Compound  Symmetry  Case  Method  Remark  Result
triclinic CuWO4  -  Hf_Cu center, 1 in 4  DFT-PBEsol  not the ground state; doubtful: two programs disagree under PBEsol  D(E) averaged from about 0.4 eV below to about 0.4 eV above E_F 0.291 states/eV per atom; spin polarization near the Fermi level -53.11 %; total spin moment m_s of the cell 1 Bohr magnetons
TaW3S3Se5  P3m1, No. 156  -  rev-vdW-DF2  -  D(E) averaged from about 0.4 eV below to about 0.4 eV above E_F 0.225 states/eV per atom
Co9Ag7  P3m1, No. 156  -  SCAN+rVV10  -  D(E) averaged from about 0.4 eV below to about 0.4 eV above E_F 0.658 states/eV per atom; spin polarization near the Fermi level -60.17 %; maximum local spin moment 2.047 Bohr magnetons
Sr2IrPtSn4  Amm2  -  DFT-PBEsol  -  D(E) averaged from about 0.4 eV below to about 0.4 eV above E_F 0.393 states/eV per atom; arithmetic mean of the Voigt and Reuss shear moduli 31.79 GPa; E_Hill 82.12 GPa; Poisson's ratio (Hill) 0.292; v_L (polycrystal) 3.471 km s⁻¹; v_t (polycrystal) 1.882 km s⁻¹
LaPd6Cu6  C2/m, No. 12  -  DFT-PBEsol  -  D(E) averaged from about 0.4 eV below to about 0.4 eV above E_F 0.335 states/eV per atom
CaPd2P2  P2/m, No. 10  -  DFT-HSE06  -  D(E) averaged from about 0.4 eV below to about 0.4 eV above E_F 0.256 states/eV per atom
Pd2CuSn  P4/mmm, No. 123  Bi_Sn center, 1 in 8  DFT-HSE06  -  D(E) averaged from about 0.4 eV below to about 0.4 eV above E_F 0.342 states/eV per atom
SrYIr4  F-43m, No. 216  Ba_Sr center, 1 in 4  DFT-PBEsol  -  D(E) averaged from about 0.4 eV below to about 0.4 eV above E_F 0.778 states/eV per atom
TiVMo2O6  R3  Hf substituting for Ti, 1 in 4  DFT-r2SCAN  doubtful: the cells may differ in a second way, such as a distortion that only some of them made, so their differences needn't come from the stated change  D(E) averaged from about 0.4 eV below to about 0.4 eV above E_F 0.152 states/eV per atom; spin polarization near the Fermi level 13.57 %
TaMoS4  R3m, No. 160  -  optB86b-vdW  -  D(E) averaged from about 0.4 eV below to about 0.4 eV above E_F 0.346 states/eV per atom
L12 TaRh3  Pm-3m, No. 221  Cu_Ta center, 1 in 8  r2SCAN+rVV10  -  D(E) averaged from about 0.4 eV below to about 0.4 eV above E_F 0.681 states/eV per atom
Ca2MgPt4Al3  P-4m2, No. 115  Zn_Mg center, 1 in 4  DFT-PBEsol  -  D(E) averaged from about 0.4 eV below to about 0.4 eV above E_F 0.419 states/eV per atom
ordered La3SnTe1.5S0.5  P-1, No. 2  -  DFT-HSE06  -  D(E) averaged from about 0.4 eV below to about 0.4 eV above E_F 0.326 states/eV per atom
HfTe3  P21/m, No. 11  -  DFT-r2SCAN  -  D(E) averaged from about 0.4 eV below to about 0.4 eV above E_F 0.298 states/eV per atom
Mn3Pd12Sb  P4/mmm, No. 123  Sb_Mn^0 center (site 2 of 2), 32-atom cell  r2SCAN+rVV10  -  D(E) averaged from about 0.4 eV below to about 0.4 eV above E_F 0.604 states/eV per atom; spin polarization near the Fermi level -7.91 %; total spin moment m_s of the cell 24.22 Bohr magnetons; maximum local spin moment 4.345 Bohr magnetons
La2Ag3CuAl4  P-4m2, No. 115  Ga_Al center (site 2 of 3), 5% Ga  DFT-r2SCAN  -  D(E) averaged from about 0.4 eV below to about 0.4 eV above E_F 0.584 states/eV per atom
SrAg3Ga9  P-1, No. 2  V_Ga^0 center (10-fold site), 26-atom cell  DFT-r2SCAN  -  D(E) averaged from about 0.4 eV below to about 0.4 eV above E_F 0.308 states/eV per atom
PbO2  Pnma  -  LAK  doubtful: the average over energy may be far from the value at the Fermi level itself, and can even change the other way  D(E) averaged from about 0.4 eV below to about 0.4 eV above E_F 0.525 states/eV per atom
famatinite (Cu3SbS4)  -  Sn_S center, 25% Sn  v2-sregTM  -  D(E) averaged from about 0.4 eV below to about 0.4 eV above E_F 0.355 states/eV per atom
Co3Sn2  C2/m, No. 12  Cd_Sn center (6-fold site), 1 in 12  DFT-r2SCAN  -  D(E) averaged from about 0.4 eV below to about 0.4 eV above E_F 0.568 states/eV per atom; spin polarization near the Fermi level -32.71 %; total spin moment m_s of the cell 27.25 Bohr magnetons; maximum local spin moment 1.613 Bohr magnetons
Zr4Zn2In5  P2/m, No. 10  -  DFT (LDA)  -  D(E) averaged from about 0.4 eV below to about 0.4 eV above E_F 0.483 states/eV per atom
Zr3NbC2N2  P-6m2, No. 187  -  r2SCAN+D3(BJ)  -  D(E) averaged from about 0.4 eV below to about 0.4 eV above E_F 0.299 states/eV per atom
Sr10Si10O  C2/m, No. 12  Ca_Sr center (14-fold site), 1 in 20  DFT-r2SCAN  -  D(E) averaged from about 0.4 eV below to about 0.4 eV above E_F 0.283 states/eV per atom
Zr2NiAl8  P4/mmm, No. 123  Mn_Ni center, 1 in 4  DFT-r2SCAN  -  D(E) averaged from about 0.4 eV below to about 0.4 eV above E_F 0.358 states/eV per atom